Calculated properties

## Si5C (space group P3m1), at 2 GPa
PBEsol results
DOS within ~0.2 eV of E_F: 0.149 states/eV per atom

## Ca₃Ag₂Al (space group P4/mmm)
r2SCAN results
DOS within ~0.2 eV of E_F: 0.621 states/eV per atom
unscreened plasma energy averaged over polarisation directions: 5.319 eV
Drude ħω_p (ab-plane component): 5.685 eV
ω_p ∥ c: 4.497 eV
bulk resistivity × MFP, directional mean: 13.39 10⁻¹⁶ Ω m²
ρ_0λ within the basal plane: 11.64 10⁻¹⁶ Ω m²

## La₂RuSe (space group P4/mmm)
r2SCAN+SOC results
DOS within ~0.2 eV of E_F: 0.452 states/eV per atom

## TaPd (space group P4/nmm)
r2SCAN results
DOS within ~0.2 eV of E_F: 0.502 states/eV per atom
Fermi velocity averaged over the Fermi surface: 4.784 10⁵ m/s

## MnNi₅ (space group P4/mmm)
LDA results
remark: not the ground state
DOS within ~0.2 eV of E_F: 1.798 states/eV per atom
spin polarization around the Fermi energy: -32.16 %
largest local spin magnetic moment μ_spin: 2.426 μB

## Ti₅Mo₃ (space group Pmm2)
optB88-vdW results
DOS within ~0.2 eV of E_F: 1.504 states/eV per atom

## SrIr₂Zn (space group R3̄m)
WC results
DOS within ~0.2 eV of E_F: 0.849 states/eV per atom
Fermi velocity averaged over the Fermi surface: 2.460 10⁵ m/s

## SrPb₄ (space group I4/mmm)
TASK results
DOS within ~0.2 eV of E_F: 0.262 states/eV per atom

## V6N (space group P-31m), on the lattice of Mn6N
LDA results
DOS within ~0.2 eV of E_F: 1.252 states/eV per atom

## Ta₆MoRh (space group Cmmm)
LDA results
DOS within ~0.2 eV of E_F: 0.624 states/eV per atom

## PbGe₄ (space group R3m), at the lattice parameters of SnGe₄
AM05 results
DOS within ~0.2 eV of E_F: 0.090 states/eV per atom

## Al3B2P3N2 (space group R3m)
BLYP results
DOS within ~0.2 eV of E_F: 0.102 states/eV per atom

## Sr2Ir3Au (space group R-3m)
r2SCAN results
DOS within ~0.2 eV of E_F: 0.892 states/eV per atom
unscreened plasma energy averaged over polarisation directions: 3.421 eV
Drude ħω_p (ab-plane component): 3.744 eV
ω_p ∥ c: 2.659 eV
bulk resistivity × MFP, directional mean: 14.54 10⁻¹⁶ Ω m²
ρ_0λ within the basal plane: 12.74 10⁻¹⁶ Ω m²

## CrB-type YGe, uniaxially strained by -2.4% along [100]
r2SCAN+SOC results
DOS within ~0.2 eV of E_F: 0.491 states/eV per atom
Fermi velocity averaged over the Fermi surface: 4.677 10⁵ m/s
stress along the uniaxial loading direction (positive for tension): -3.044 GPa

## Ti₃Co₂Ag₃ (space group P6̄2m)
PBEsol results
DOS within ~0.2 eV of E_F: 0.635 states/eV per atom
isotropic shear modulus μ (Hill approximation): 63.84 GPa
isotropic Young's modulus in the Voigt–Reuss–Hill (VRH) scheme: 168.5 GPa
C11: 266.4 GPa
C12: 117.7 GPa
C13: 93.63 GPa

## La2RhAu (space group R3m)
r2SCAN results
DOS within ~0.2 eV of E_F: 0.554 states/eV per atom
Fermi velocity averaged over the Fermi surface: 3.277 10⁵ m/s
unscreened plasma energy averaged over polarisation directions: 2.534 eV
Drude ħω_p (ab-plane component): 2.592 eV
ω_p ∥ c: 2.416 eV
bulk resistivity × MFP, directional mean: 30.50 10⁻¹⁶ Ω m²